Computed values

| compound | case | theory | remark | d_min(Si–Si) [Å] | max. Si-Si bond distance [Å] | surface–adsorbate Si–Cl bond length [Å] |
|---|---|---|---|---|---|---|
| bare Si(100), with buckled dimers (p(2×2)) | surface Si atom (bonded to 3 Si, and to Cl of the adsorbate; 0.3 Å below the adsorbate-free surface's top heavy atom; one of 2 alike) beside reacted MoOCl4 (split into Cl2MoO (on Si) and 2 × Cl (on Si)), coverage 0.85 per nm² | r2SCAN+rVV10 | other products may be lower | 2.35 | 2.42 | 2.07 |